Calculated properties

[DFT-PBEsol] Hf4Co7Ge6 in Im-3m, Ir substituting for Co (6-fold site), 1 in 14: N(E) within ~0.4 eV of E_F = 0.495 states/eV per atom
[DFT-HSE06] TaW₆Mo in #123: N(E) within ~0.4 eV of E_F = 0.304 states/eV per atom
[HSE03+SOC] MgLa₂NbO₆ in #148: N(E) within ~0.4 eV of E_F = 0.260 states/eV per atom
[HSE12s] Rh₈Pt₃ in #12, point defect Au_{Rh} (site 1 of 4), 1 in 24: N(E) within ~0.4 eV of E_F = 1.033 states/eV per atom
[DFT-r2SCAN] D022 NbAl₃, point defect Be_{Al} (site 1 of 2), 16.7% Be: N(E) within ~0.4 eV of E_F = 0.298 states/eV per atom
[DFT-r2SCAN] CaGeN in #129, point defect Ge_{Ca}⁰, 24-atom cell: N(E) within ~0.4 eV of E_F = 0.154 states/eV per atom
[TM] NbPdSi in Pnma: N(E) within ~0.4 eV of E_F = 0.562 states/eV per atom
[DFT-PBEsol] MgPtNiAl in #216, point defect Al_{Ni}⁰, 32-atom cell: N(E) within ~0.4 eV of E_F = 0.434 states/eV per atom
[DFT-HSE06] Mo4As5P in Cm: N(E) within ~0.4 eV of E_F = 0.210 states/eV per atom
[r2SCAN+SOC] Y₇TaIr₆Au₂ in #44, far pair: N(E) within ~0.4 eV of E_F = 0.551 states/eV per atom
[SG4] LaRhPd₂Al₄ in #166, point defect V_{La}⁰, 32-atom cell: N(E) within ~0.4 eV of E_F = 0.466 states/eV per atom
[r2SCAN+SOC] Ni₂In₃ in #164, point defect Ca_{In} (6-fold site), 1 in 18: N(E) within ~0.4 eV of E_F = 0.339 states/eV per atom
[DFT-HSE06] ZrIrRhIn in #119: N(E) within ~0.4 eV of E_F = 0.205 states/eV per atom
[DFT-r2SCAN] SrIrRhO₆ in #149, point defect Hᵢ⁰, 27-atom cell: N(E) within ~0.4 eV of E_F = 0.386 states/eV per atom, spin polarization P close to the Fermi level = 7.77 %, net spin magnetisation per cell = 7.049 Bohr magnetons, maximum local spin moment = 0.992 Bohr magnetons
[DFT-r2SCAN] In₃BiTe₂ in #139, point defect Fe_{In} (next to 4 Bi and 2 Te), 1 in 15: N(E) within ~0.4 eV of E_F = 0.407 states/eV per atom, spin polarization P close to the Fermi level = -14.60 %, net spin magnetisation per cell = 3.131 Bohr magnetons, maximum local spin moment = 3.195 Bohr magnetons
[DFT-HSE06] Ba₂InTe₄ in #11: N(E) within ~0.4 eV of E_F = 0.052 states/eV per atom
[r2SCAN+rVV10] Ti₂WCo in #123, point defect V_{W}⁰, 32-atom cell: N(E) within ~0.4 eV of E_F = 0.870 states/eV per atom, spin polarization P close to the Fermi level = 6.96 %, net spin magnetisation per cell = 2.749 Bohr magnetons, maximum local spin moment = 1.304 Bohr magnetons
[DFT-r2SCAN] Cr₃WMo₂C₆ in #156, point defect V_{C}⁰ (site 2 of 6), 48-atom cell: N(E) within ~0.4 eV of E_F = 0.309 states/eV per atom
[DFT-r2SCAN] SnSTe in #5, point defect Sn_{Te}⁰ (site 2 of 2), 24-atom cell (remark: doubtful: the average over energy may be far from the value at the Fermi level itself, and can even change the other way): N(E) within ~0.4 eV of E_F = 0.188 states/eV per atom
[DFT (LDA)] VMo₂TaS₈ in #44: N(E) within ~0.4 eV of E_F = 0.373 states/eV per atom, spin polarization P close to the Fermi level = -2.47 %, maximum local spin moment = 0.446 Bohr magnetons
[TASK] ScPdNiGa in F-43m, neutral Sc-on-Pd antisite, 32-atom cell: N(E) within ~0.4 eV of E_F = 0.545 states/eV per atom
[optPBE-vdW] YLu2Ni3In3 in Amm2: N(E) within ~0.4 eV of E_F = 0.675 states/eV per atom
[DFT-PBEsol] SrY₂Ag₂Al₇ in #166, point defect Cd_{Al} (7-fold site), 1 in 28: N(E) within ~0.4 eV of E_F = 0.421 states/eV per atom
[DFT-HSE06] TiCu₆GeSe₈ in #119, point defect Te_{Se} (next to 3 Cu and 1 Ti), 1 in 16: N(E) within ~0.4 eV of E_F = 0.459 states/eV per atom